With DFT-r2SCAN, we obtain for Th3P4-type titanium(IV) nitride [I-43d, No. 220] an electron effective mass of 0.44 electron masses.
With DFT-r2SCAN, we obtain for Ag2Sc2SSe3 [C2] an electron effective mass of 0.99 electron masses.
With MGGAC, we obtain for aluminum vanadate (AlVO4) [Cmcm, No. 63] (remark: doubtful) an electron effective mass of 2.47 electron masses.
Calculations on RbCsGaF5 [Pmmm, No. 47] with DFT-r2SCAN yield an electron effective mass of 0.56 electron masses.
Calculations on ordered Mg0.75Zn0.25Se [Amm2, No. 38] with DFT-r2SCAN yield an electron effective mass of 0.19 electron masses.
With DFT-PBEsol, we obtain for CsLuScF7 [Amm2] (remark: doubtful) an electron effective mass of 3.58 electron masses.
With BEEF-vdW, we obtain for Cs2Rb2BeP2 [R-3m] an electron effective mass of 0.31 electron masses.
Calculations on ordered BeZn2Se2S0.5Te0.5 [P1, No. 1] with DFT-PBEsol yield an electron effective mass of 0.18 electron masses.
With DFT-r2SCAN, we obtain for Rb2PtO2 [Immm, No. 71] an electron effective mass of 1.68 electron masses.
With SOGGA, we obtain for ordered CuAlTe0.5Se0.5S [P1, No. 1] an electron effective mass of 0.19 electron masses.
With DFT-r2SCAN, we obtain for Ga4As2BiP [I-4, No. 82] an electron effective mass of 0.03 electron masses.
Calculations on BaSrHgP2 [Cmc21] with DFT-r2SCAN yield an electron effective mass of 0.19 electron masses.
With DFT (LDA), we obtain for LuScAs2O8 [I-4m2, No. 119] an electron effective mass of 0.48 electron masses.
Calculations on MgSc2HfO6 [R3, No. 146] with DFT-r2SCAN (remark: doubtful) yield an electron effective mass of 2.32 electron masses.
Calculations on BeMgSnSiP4 [I-4, No. 82] with GLLB-SC yield an electron effective mass of 0.32 electron masses.
With DFT-PBEsol, we obtain for LiAgB2Se4 [I-4] an electron effective mass of 0.57 electron masses.
With DFT-r2SCAN, we obtain for Cs3NaAuI2Cl [Pm, No. 6] (remark: doubtful) an electron effective mass of 0.69 electron masses.
Calculations on OsPSb [Pmn2_1, No. 31] with TASK yield an electron effective mass of 0.58 electron masses.
With BLYP, we obtain for Al4InNPAs3 [Cm, No. 8] an electron effective mass of 0.14 electron masses.
Calculations on Ba2MgS3 [P-3m1, No. 164] with DFT-r2SCAN yield an electron effective mass of 0.46 electron masses.
Calculations on InB4PSb3As [P1, No. 1] with optB86b-vdW yield an electron effective mass of 0.29 electron masses.
With r2SCAN+D4, we obtain for RbLiCdSeS [C222_1, No. 20] an electron effective mass of 0.24 electron masses.
With DFT-PBEsol, we obtain for Pb6SSe3Te2 [C2/m, No. 12] (remark: doubtful: the gap is so narrow that the bands may be inverted) an electron effective mass of 0.12 electron masses.
With DFT-r2SCAN, we obtain for BeZn4Te5 [I-4m2, No. 119] an electron effective mass of 0.14 electron masses.
Calculations on ordered Mg0.5Zn1.5OS [C2, No. 5] with DFT-PBEsol yield an electron effective mass of 0.18 electron masses.
With WC, we obtain for ZnScTlSSe3 [P1] an electron effective mass of 0.48 electron masses.
Calculations on NaLi2VS2Se2 [Cmm2, No. 35] with DFT-HSE06 yield an electron effective mass of 1.97 electron masses.
Calculations on ZnAl2SnN4 [I-4, No. 82] with DFT-r2SCAN yield an electron effective mass of 0.23 electron masses.
Calculations on Rb2NaRhBr6 [P-3m1, No. 164] with TASK (remark: doubtful) yield an electron effective mass of 1.45 electron masses.
Calculations on ScTl2InCl6 [R3, No. 146] with rev-vdW-DF2 yield an electron effective mass of 1.33 electron masses.
Calculations on ZnAlAsTe [R3m, No. 160] with OFR2 yield an electron effective mass of 0.12 electron masses.
With DFT-r2SCAN, we obtain for MgBe4SSe4 [I-4m2, No. 119] (remark: doubtful) an electron effective mass of 0.39 electron masses.